DFT results

α-aluminium oxide (R3̄c), aluminum-site ruthenium, charge -1 by HSE → on-site force constant of Ru along the softest direction 35.6 eV/Å², on-site force constant of Ru along the intermediate principal axis 36.8 eV/Å², largest eigenvalue of the on-site force-constant matrix of Ru 36.8 eV/Å²